Computed values

compound, system, functional, remark, result
"bare, unpassivated (001) surface of the C54 polymorph of TiSi₂", "Cl atom (bonded to Ti of the surface; one of 3 alike) of reacted InCl3 (split into In (on Si) and 3 × Cl (on Ti)), areal coverage of 0.64 per square nanometer", RPBE ΔSCF on r²SCAN+rVV10 geometries, "not checked against measurements; the thin slab distorts; the surface is metastable, as it has a lower form; other products may be lower", "core-level Cl 2p3/2 binding-energy shift (relative to Cl bonded to In in gaseous InCl3, after adding the adsorbate-free surface's work function) -3.82 eV"
pristine (0001) facet of β-phase Si₃N₄, "Cl atom (in Cl2Si; bonded to Si, and to Si of the surface) of the adsorbed product of the step SiCl3* → SiCl2* + Cl* (earlier: Si2Cl6 dissociates at its bond to SiCl3; SiCl3 = trichlorosilyl), areal coverage of 0.67 per square nanometer", HSE06 ΔSCF on r²SCAN+rVV10 geometries, "not checked against measurements; the surface is metastable, as it has a lower form; the product may have lower forms", core-level Cl 2p3/2 binding-energy shift (relative to Cl bonded to Si in gaseous Si2Cl6) -0.63 eV